Computed values

r²SCAN ΔSCF on HSE06 geometries run on amorphous HfO2 on amorphous SiO2, Hf atom (bonded to 6 O at 1.94 to 2.27 Å; 3.5 Å from the defect's centre; 1.2 Å into the amorphous HfO2 from the interface) at interstitial H (charge +1; 4.6 Å into the amorphous HfO2 from the interface) in a stack (remark: atoms' shifts narrowly missed their lab check; one small model of the interface; the frozen core made Hf's shifts 21% too large in test molecules) finished: core-level Hf 4f binding-energy shift (relative to the mean line inside the amorphous HfO2 without the defect) = 0.55 eV
PBEsol ΔSCF on HSE06 geometries run on non-crystalline HfO2 layer over a non-crystalline InGaZn4O7 underlayer, Hf atom (bonded to 5 O at 2.02 to 2.17 Å and 1 H at 2.24 Å; bonded to the added H; 0.3 Å into the amorphous HfO2 from the interface) at an O vacancy with added 2 H (charge +2; 0.1 Å into the amorphous InGaZn4O7 from the interface) in a stack (remark: atoms' shifts narrowly missed their lab check; one small model of the interface; includes a wider rearrangement of the stack; the frozen core made Hf's shifts 21% too large in test molecules) finished: core-level Hf 4f binding-energy shift (relative to the mean line inside the amorphous HfO2 without the defect) = 0.31 eV, initial-state part of the Hf 4f shift (relative to the mean line inside the amorphous HfO2 without the defect) = 0.42 eV, final-state (screening) part of the Hf 4f shift (relative to the mean line inside the amorphous HfO2 without the defect) = -0.11 eV
HSE06 ΔSCF run on non-crystalline Hf0.5Zr0.5O2 layer over a non-crystalline SiO2 underlayer, Hf atom (bonded to 5 O at 1.98 to 2.14 Å; 0.9 Å into the amorphous Hf0.5Zr0.5O2 from the interface) in a stack (remark: atoms' shifts narrowly missed their lab check; one small model of the interface; the frozen core made Hf's shifts 21% too large in test molecules) finished: core-level Hf 4f binding-energy shift (relative to the mean line inside the amorphous Hf0.5Zr0.5O2) = 0.20 eV
r²SCAN ΔSCF on HSE06 geometries run on non-crystalline HfO2 layer over a non-crystalline In2O3 underlayer, Hf atom (bonded to 6 O at 1.96 to 2.47 Å; 3.4 Å from the defect's centre; 1.0 Å into the amorphous HfO2 from the interface) at an O vacancy with added NH (charge +2; 1.3 Å into the amorphous In2O3 from the interface) in a stack (remark: atoms' shifts narrowly missed their lab check; one small model of the interface; includes a wider rearrangement of the stack; the frozen core made Hf's shifts 21% too large in test molecules) finished: core-level Hf 4f binding-energy shift (relative to the same atom without the defect) = 0.19 eV
PBEsol ΔSCF on r²SCAN geometries run on monoclinic HfO2, N_O–V_O center, charge +3, on the O site with 3 Hf at 2.04 to 2.14 Å, atom: Hf with 5 O at 2.06 to 2.16 Å and 1 N at 2.15 Å, 2.2 Å from the defect (remark: such values missed their lab check, which had only other elements; the frozen core may make Hf's shifts 10 to 20% too large) finished: core-level Hf 4f binding-energy shift (relative to the perfect crystal) = 0.47 eV
PBEsol ΔSCF on r²SCAN geometries run on amorphous HfO2 sandwiched between TiN(001) electrodes with 5.2 additional O atoms/nm², Hf atom (bonded to 6 O at 2.06 to 2.33 Å and 1 N at 2.44 Å; 3.4 Å from the defect's centre; 3.4 Å into the amorphous HfO2 from the electrode's outer plane) at C on O's site (in the electrode's outer plane) in a stack (remark: atoms' shifts narrowly missed their lab check; one small model of the interface; the stack has a lower, rebuilt form; includes a wider rearrangement of the stack; atoms move off their sites; the shift's zero is unsure by a few tenths of an eV; the frozen core made Hf's shifts 21% too large in test molecules) finished: core-level Hf 4f binding-energy shift (relative to the mean line 3 to 5.5 Å from the metal in the amorphous HfO2 without the defect) = 0.49 eV, initial-state part of the Hf 4f shift (relative to the mean line 3 to 5.5 Å from the metal in the amorphous HfO2 without the defect) = 0.75 eV, final-state (screening) part of the Hf 4f shift (relative to the mean line 3 to 5.5 Å from the metal in the amorphous HfO2 without the defect) = -0.26 eV
r²SCAN ΔSCF on HSE06 geometries run on non-crystalline HfO2 layer over a non-crystalline Al2O3 underlayer, Hf atom (bonded to 6 O at 1.99 to 2.71 Å; 2.2 Å from the defect's centre; 0.7 Å into the amorphous HfO2 from the interface) at an O vacancy (charge +2; 0.3 Å into the amorphous Al2O3 from the interface) in a stack (remark: atoms' shifts narrowly missed their lab check; one small model of the interface; includes a wider rearrangement of the stack; atoms move off their sites; the defect has rebonded away from its first site; the frozen core made Hf's shifts 21% too large in test molecules; not converged with the cell's size) finished: core-level Hf 4f binding-energy shift (relative to the mean line inside the amorphous HfO2 without the defect) = 0.84 eV
r²SCAN ΔSCF run on amorphous HfO2 MIM capacitor with Pt(111) electrodes, Hf atom (bonded to 6 O at 2.04 to 2.16 Å; 2.9 Å into the amorphous HfO2 from the electrode's outer plane) in a stack (remark: atoms' shifts narrowly missed their lab check; one small model of the interface; the stack has a lower, rebuilt form; the shift's zero is unsure by a few tenths of an eV; the frozen core made Hf's shifts 21% too large in test molecules) finished: core-level Hf 4f binding-energy shift (relative to the mean line 3 to 5.5 Å from the metal in the amorphous HfO2) = -0.62 eV
PBEsol ΔSCF on r²SCAN geometries run on ZrHfO4 [Pc], V_O–V_O center, polar orthorhombic phase, Hf and Zr in alternate (001) planes, charge +2, on the O site with 2 Hf at 2.04 to 2.13 Å and 1 Zr at 2.17 Å and the O site with 2 Hf at 2.12 to 2.24 Å and 2 Zr at 2.15 to 2.26 Å, atom: Hf with 6 O at 2.05 to 2.72 Å, 1.9 Å from the defect (remark: such values missed their lab check, which had only other elements; the frozen core may make Hf's shifts 10 to 20% too large) finished: core-level Hf 4f binding-energy shift (relative to the perfect crystal) = 0.14 eV
LAK ΔSCF on r²SCAN geometries run on amorphous HfO2 between W(110) electrodes, Hf atom (bonded to 4 O at 2.00 to 2.04 Å and 1 W at 3.18 Å; 2.5 Å into the amorphous HfO2 from the electrode's outer plane) in a stack (remark: atoms' shifts narrowly missed their lab check; one small model of the interface; the stack has a lower, rebuilt form; a final state screened by an electron from the metal, up to 1 eV under the poorly screened one; the shift's zero is unsure by a few tenths of an eV; the frozen core made Hf's shifts 21% too large in test molecules) finished: core-level Hf 4f binding-energy shift (relative to the mean line 3 to 5.5 Å from the metal in the amorphous HfO2) = -0.99 eV
r²SCAN ΔSCF run on TiN(111)/orthorhombic Hf0.5Zr0.5O2/TiN(111) stack with 5.6 additional O atoms per nm², Hf atom (bonded to 5 O at 2.09 to 2.20 Å and 1 B at 2.36 Å; bonded to the added B; 2.7 Å into the orthorhombic Hf0.5Zr0.5O2 from the electrode's outer plane that the polarization points towards) at interstitial B (1.6 Å into the orthorhombic Hf0.5Zr0.5O2 from the electrode's outer plane that the polarization points towards) in a stack (remark: atoms' shifts narrowly missed their lab check; one small model of the interface; the oxide has a head-to-head domain wall; includes a wider rearrangement of the stack; atoms move off their sites; without the defect, a final state screened by an electron from the metal, up to 1 eV under the poorly screened one; a final state screened by an electron from the metal, up to 1 eV under the poorly screened one; the frozen core made Hf's shifts 21% too large in test molecules) finished: core-level Hf 4f binding-energy shift (relative to the same atom without the defect) = -1.07 eV
r²SCAN ΔSCF on HSE06 geometries run on HfO2 layer on the (001) surface of silicon, Hf atom (bonded to 8 O at 2.00 to 2.73 Å; 2.8 Å from the defect's centre; 2.9 Å into the amorphous HfO2 from the interface) at interstitial H (charge +1; 2.2 Å into the amorphous HfO2 from the interface) in a stack (remark: atoms' shifts narrowly missed their lab check; one small model of the interface; a final state kept from drawing electrons into an empty level; the frozen core made Hf's shifts 21% too large in test molecules) finished: core-level Hf 4f binding-energy shift (relative to the mean line inside the amorphous HfO2 without the defect) = 0.55 eV